DFT results

We ran PBEsol on HSE06 geometries on a defect pair of a Ca substitutional on Hf and a C substitutional on O (Ca_Hf–C_O) in m-hafnium dioxide (charge 0, spin 1, on the O site with 3 Hf at a mean 2.08 Å, about C1 symmetry, nucleus: O with 3 Hf at 2.02 to 2.10 Å, 2.67 Å from the atom with the most spin) (remark: the sign means little, as η is near 1) and found that its C_Q(¹⁷O) is -0.61 MHz.